We ran DD-RSH-CAM on Cr at the Sc position (Cr_{Sc}) (site 3 of 3) in monoclinic Sc2O3 (on 1 of 12 sublattice sites) and found that its theoretical widest DOS gap near the Fermi level E_F is 6.582 eV, its theoretical energy gap between occupied and unoccupied states is 6.582 eV, its M_tot per cell is 3 Bohr magnetons and its maximum site-projected spin moment is 2.941 Bohr magnetons. In experiments on undoped Sc2O3 (Ia-3), the band gap is 6.0 eV (approximate). When TaZr3Te8 (R-3m, #166) is calculated with HSE06+D3(BJ), the mean density of states in a window of roughly ±0.4 eV centred on E_F is 0.335 states/eV per atom. When Sr2P2O7 (C2/m, #12) is calculated with HSE06, the ΔH_f is -2.85 eV atom⁻¹. We ran PBEsol on the (010) surface plane of Rh6ZrSc5 (Cmmm, #65) (20.2 Å thick film) and found that its mean density of states in a window of roughly ±0.2 eV centred on E_F is 0.577 states/eV per atom. When a neutral Sb vacancy in Ga4As3Sb (I-42m) (40-atom cell) is calculated with HSE06 (remark: doubtful: a hybrid seldom loses a moment, so this one has probably kept a false state from its start), the theoretical widest DOS gap near the Fermi level E_F is 1.024 eV, the theoretical energy gap between occupied and unoccupied states is 0.000 eV, the M_tot per cell is 0.000 Bohr magnetons and the maximum site-projected spin moment is 0.000 Bohr magnetons. In the lab, GaAs0.75Sb0.25 (alloy, F-43m) shows a band gap of 1.08 eV (film, 300 K, photoemission). When the (11-20) surface plane of YLaSeS (R3m, #160) (4.0 Å thick film) is calculated with r2SCAN+SOC, the electron work function is 2.57 eV. When Al2In4NP5 (Pm, #6) is calculated with HSE06, the theoretical widest DOS gap near the Fermi level E_F is 0.462 eV and the theoretical energy gap between occupied and unoccupied states is 0.462 eV. We ran r2SCAN+D3(BJ)-ATM on C at the N position (C_{N}) in tetragonal ADA (H6AsNO4) (on 1 of 4 sublattice sites) and found that its M_tot per cell is 1 Bohr magnetons.